crystal & space group & theory & result \\
\hline
SrCaS$_{2}$ (strontium calcium sulfide) & R-3m & r²SCAN & formation enthalpy -2.5 eV/atom \\
InAgBr$_{2}$I$_{2}$ & P1 & GW (G0W0@r2SCAN) & calculated E$_{gap}$ 3.9 eV \\